DFT results

FeCoPdNi [P2/m] by PBEsol => atomic volume 11.9 Å^3/atom